Simulation summary

Task: estimate the rev-vdW-DF2 result for a neutral vacancy on the arsenic sublattice (site 2 of 2) in Ti2As (space group P31m, No. 157) (supercell of 54 atoms, under arsenic-rich conditions) (remark: doubtful: it includes the strain energy of another functional's geometry).
Answer: formation energy 3.16 eV